DFT results

Crystal & System & Theory & Remark & Result \\
\hline
bare Ti(0001) & surface Ti atom (bonded to 9 Ti, and to O of the adsorbate; level with the adsorbate-free surface's top heavy atom; one of 3 alike) beside reacted acetic acid (split into C2H3O (on Ti) and OH (on Ti)), coverage 0.84 per nm² & PBEsol ΔSCF on r²SCAN+rVV10 geometries & its lab check passed, but had no case like this; other products may be lower & Ti 2p3/2 BE (vs. EF, one-point calibration to experiment) 453.82 eV; XPS chemical shift of Ti 2p3/2 from the substrate component 0.09 eV \\
clean C54-TiSi2(001) & surface Ti atom (bonded to 8 Si, and to Br of the adsorbate; 0.1 Å above the adsorbate-free surface's top heavy atom; one of 2 alike) beside intact adsorbed TiBr4, surface coverage 0.64 nm⁻² & RPBE ΔSCF on r²SCAN+rVV10 geometries & its lab check passed, but had no case like this; the thin slab distorts; the surface is metastable, as it has a lower form; partly dissociated, with a bond stretched by over 18%; its calibration, in a metal, may not carry over & Ti 2p3/2 BE (vs. EF, one-point calibration to experiment) 454.04 eV \\